LaRh2As2 in P4/nmm by r²SCAN -> nearest neighbours (Rh–As) 2.45 Å, nearest neighbours (La–As) 3.25 Å